Computed values

[r2SCAN+rVV10] intermetallic Ba4Rh2AuZn in P-6m2: formation energy from the elements = -0.35 eV per atom
[BLYP] Sr6S5Se in C2/m (remark: doubtful: it includes the strain energy of another functional's geometry): formation energy from the elements = -2.24 eV per atom